Computed values

[PBEsol+D3(BJ)] Ga2Al2P3As in Pm, neutral As vacancy, 32-atom cell (remark: doubtful: the moment doesn't fit the electron count, so bands are partly filled on this k-mesh): M_tot per cell = 0.687 μ_B, maximum spin magnetic moment on a single atom = 0.089 μ_B
[LDA] AgSbS₂ in P2/c, monoclinic, (100) slab, 9.8 Å thick film: E_vac − E_VBM = 5.4 eV
[r2SCAN+D3(BJ)-ATM] NaKC₂ in Pnma, orthorhombic, (010) slab, 13.6 Å thick film: E_vac − E_VBM = 4.9 eV
[MACE-MPA-0 (machine-learned potential)] α-Ge₃N₄, Cr at the Ge position (CrGe) (site 2 of 2), sublattice concentration 1/12: ΔE_sub = 0.3 eV
[GGA-PBEsol] VO in P4/nmm, tetragonal, (100) slab, 4.2 Å thick film: surface energy per unit area = 1.4 J/m^2
[optB88-vdW] Sn₃Hf₂Se₁₀ in C2/m, monoclinic, nanosheet, 1 layer thick (remark: doubtful: it includes the strain energy of another functional's geometry): formation energy = -0.6 eV/atom
[HSE] MgZn2CdSSeTe2 in P1: formation energy = -0.8 eV/atom
[HSE] calcium titanate-type Al₂MgO₄, vanadium at the Mg position, sublattice concentration 1/10: a = 2.778 Å, cell length b = 9.180 Å, cell length c = 9.374 Å, relative change in volume per atom = 0.611 %